First-principles data

- AlN, defect pair of substitutional Sc on the Al site and a H interstitial, spin state with total moment 0 μB for defect charge +1 and 1 μB for defect charge 0, metastable form of the defect at charge 0: r2SCAN meta-GGA (remark: one charge is never the lowest (negative U); such values missed their lab check) emission FWHM at 0 K for hole capture in charge state 0 0.63 eV
- 4H-CSi, defect pair of substitutional Cl on the C site and substitutional vanadium on the Si site, on the quasi-cubic site of C and the quasi-cubic site of Si, net spin 3 μB at charge +1 and 2 μB at charge 0: HISS (remark: the spin is unsure; a lower electronic state was found; such values missed their lab check) emission FWHM at 0 K for hole capture in charge state 0 0.51 eV